Calculations on AlAsO3 (space group R-3) with PBE0, of the electrons alone, at long wavelengths yield an optical birefringence of 0.156 and an index of refraction (n) of 1.666.